{"compound": "SrAgBi", "space_group": "R-3m", "system": "(11-20)-oriented surface, d_slab = 7.5 Å", "method": "hybrid DFT (HSE06)", "mean density of states in a window of roughly ±0.2 eV centred on EF [states/eV per atom]": 0.184}
{"compound": "Hf2WTiC4", "space_group": "R3m", "system": "(11-20)-oriented surface, d_slab = 4.7 Å", "method": "hybrid DFT (HSE06)", "mean density of states in a window of roughly ±0.2 eV centred on EF [states/eV per atom]": 0.290}
{"compound": "Ba2AgCu", "space_group": "R3m", "system": "(11-20)-oriented surface, d_slab = 6.9 Å", "method": "SG4", "mean density of states in a window of roughly ±0.2 eV centred on EF [states/eV per atom]": 0.786}
{"compound": "DyAu2Al2", "space_group": "P4/nmm", "method": "hybrid DFT (HSE06)", "mean density of states in a window of roughly ±0.2 eV centred on EF [states/eV per atom]": 0.381, "spin polarisation near the Fermi level [%]": 6.19, "largest atomic spin magnetic moment [Bohr magnetons]": 5.089}
{"compound": "Rh2Ga5", "space_group": "C2/c", "system": "(001)-oriented surface, d_slab = 10.7 Å", "method": "BEEF-vdW", "mean density of states in a window of roughly ±0.2 eV centred on EF [states/eV per atom]": 0.307}
{"compound": "Zn3Al", "space_group": "P4/mmm", "system": "(110)-oriented surface, d_slab = 5.9 Å", "method": "hybrid DFT (HSE06)", "remark": "doubtful", "mean density of states in a window of roughly ±0.2 eV centred on EF [states/eV per atom]": 0.405}
{"compound": "delta′-Ti2N", "method": "SG4", "mean density of states in a window of roughly ±0.2 eV centred on EF [states/eV per atom]": 0.422}
{"compound": "ScPd2AgGa2", "space_group": "P-3m1", "system": "(11-20)-oriented surface, d_slab = 8.8 Å", "method": "HISS", "mean density of states in a window of roughly ±0.2 eV centred on EF [states/eV per atom]": 0.335}
{"compound": "Nb3Ru4Al", "space_group": "P4/mmm", "system": "(110) surface, 4.3 Å film", "method": "r2SCAN+SOC", "mean density of states in a window of roughly ±0.2 eV centred on EF [states/eV per atom]": 0.801}
{"compound": "Pd2Ni6N", "system": "(111) film, about 8 Å thick (on the ordered crystal's own axes), with V for the outermost Ni", "method": "hybrid DFT (HSE06)", "mean density of states in a window of roughly ±0.2 eV centred on EF [states/eV per atom]": 0.646}
{"compound": "Mn4CuS8", "space_group": "F-43m", "system": "(001) surface, 13.8 Å film", "method": "WC", "remark": "not the ground state", "mean density of states in a window of roughly ±0.2 eV centred on EF [states/eV per atom]": 0.378, "spin polarisation near the Fermi level [%]": -18.68, "largest atomic spin magnetic moment [Bohr magnetons]": 3.450}
{"compound": "LaZrAs", "space_group": "P4/nmm", "method": "DFT (PBEsol)", "mean density of states in a window of roughly ±0.2 eV centred on EF [states/eV per atom]": 0.810}
{"compound": "Sc2AsS", "space_group": "R-3m", "method": "DFT (PBEsol)", "mean density of states in a window of roughly ±0.2 eV centred on EF [states/eV per atom]": 0.375, "mean magnitude of the group velocity on the Fermi surface [10⁵ m/s]": 6.133, "shear modulus (VRH average) [GPa]": 63.86, "isotropic Young's modulus in the Voigt–Reuss–Hill (VRH) scheme [GPa]": 157.6, "c11 [GPa]": 178.4, "c12 [GPa]": 50.08}
{"compound": "Sr6ZnBi2", "space_group": "P-62m", "system": "(10-10) surface, 15.3 Å film", "method": "HSE12", "mean density of states in a window of roughly ±0.2 eV centred on EF [states/eV per atom]": 0.393}
{"compound": "Co5Pd3", "space_group": "P3m1", "system": "(11-20)-oriented surface, d_slab = 6.5 Å", "method": "DFT-LDA", "mean density of states in a window of roughly ±0.2 eV centred on EF [states/eV per atom]": 1.208, "spin polarisation near the Fermi level [%]": -69.10, "largest atomic spin magnetic moment [Bohr magnetons]": 1.923}
{"compound": "Ca2LaAg2Ge2", "space_group": "R-3m", "method": "vdW-DF3-opt2", "mean density of states in a window of roughly ±0.2 eV centred on EF [states/eV per atom]": 0.394}
{"compound": "Co4AgAl5", "space_group": "P4/mmm", "system": "(110)-oriented surface, d_slab = 4.0 Å", "method": "DFT-LDA", "mean density of states in a window of roughly ±0.2 eV centred on EF [states/eV per atom]": 1.199}
{"compound": "Mg8La", "space_group": "I4/mmm", "method": "DFT (PBEsol)", "mean density of states in a window of roughly ±0.2 eV centred on EF [states/eV per atom]": 0.421}
{"compound": "Y5InTe4", "space_group": "I4/m", "method": "DFT (r2SCAN)", "mean density of states in a window of roughly ±0.2 eV centred on EF [states/eV per atom]": 0.394}
{"compound": "Ag3GaAl2", "space_group": "Pmmn", "system": "(010)-oriented surface, d_slab = 13.1 Å", "method": "DFT-LDA", "mean density of states in a window of roughly ±0.2 eV centred on EF [states/eV per atom]": 0.246}
{"compound": "Nb", "space_group": "P63/mmc", "system": "(10-10)-oriented surface, d_slab = 4.7 Å", "method": "r2SCAN+rVV10", "mean density of states in a window of roughly ±0.2 eV centred on EF [states/eV per atom]": 1.548}
{"compound": "Rh2AgSn4", "space_group": "R-3m", "system": "(10-11)-oriented surface, d_slab = 7.3 Å", "method": "r2SCAN+D3(BJ)", "mean density of states in a window of roughly ±0.2 eV centred on EF [states/eV per atom]": 0.498}
{"compound": "BaSr2Mg2In2", "space_group": "R-3m", "method": "r2SCAN+SOC", "mean density of states in a window of roughly ±0.2 eV centred on EF [states/eV per atom]": 0.423}
{"compound": "In2AsSb", "space_group": "P4/nmm", "system": "(101)-oriented surface, d_slab = 8.5 Å", "method": "TASK", "mean density of states in a window of roughly ±0.2 eV centred on EF [states/eV per atom]": 0.314}